r²SCAN+rVV10 gives Fm-3m Ag(110)/P4$_2$/n Ag$_4$SiO$_4$(111) a shortest distance across of 2.33 Å and an interface dipole of -1.24 eV.

r²SCAN+rVV10 gives I4$_1$/a SrWO$_4$(001)/P-43m Cu$_3$TaS$_4$(100) a shortest distance across of 2.00 Å.

r²SCAN+rVV10 predicts that Fm-3m Co$_2$FeAl(100)/Fd-3m ZnAl$_2$O$_4$(100), fit 2 has a shortest distance across of 1.89 Å and an interface dipole of -2.30 eV.

r²SCAN+rVV10 predicts that Pm-3m TiRu(100) on Fm-3m CaO(100) has a shortest distance across of 2.37 Å and an interface dipole of 2.19 eV.